Calculated properties

compound; case; theory; remark; result
reaction SiH₃Cl* → SiH₃* + Cl* on Co/Si-terminated CoSi(100) precovered with 1.9 (Cp) per nm²; surface cell area 1.56 nm²; harmonic transition-state theory on rev-vdW-DF2; "this method missed its lab check on clean surfaces' barriers; it may split as it lands; the barrier may be too high, as the path starts above the reactants' lowest state"; "log₁₀ of the forward rate constant kf (s⁻¹) at 200 °C 6.6; log₁₀ of the forward rate constant kf (s⁻¹) at 300 °C 7.7; log₁₀ of the forward rate constant kf (s⁻¹) at 400 °C 8.5"
SiHCl₂ adsorbed on (112)-oriented, Si-terminated tetragonal MoSi₂ after prior adsorption of 14.5 F atoms/nm²; surface cell area 1.24 nm²; r²SCAN+rVV10//rev-vdW-DF2; "the same calculation in rev-vdW-DF2 missed its lab check on clean surfaces; the surface itself rearranges; the layer rearranges into a higher form than its reference, and a lower one may exist; an adsorbed state may be short-lived; the layer has a lower arrangement that the search missed; may include a further rebuilding of the surface"; "ΔE_form with HCl, SiH₄ and H₂ gases as the energy reference -1.61 eV; coverage-induced change in adsorption energy from the clean surface (positive if weaker) 1.13 eV"